DFT results

Within ωB97M(2) with measured sublimation enthalpies and rev-vdW-DF2's formation energy of the solid, the reaction MoO2Br2(g) + 5 Si2Cl6(g) + 2 H2(g) → MoSi2(s) + 1/2 SiBr4(g) + 15/2 SiCl4(g) + 2 H2O(g) (remark: the same calculation in ωB97M-V missed its lab check) is found to have an enthalpy of reaction at 298 K of -3.96 eV.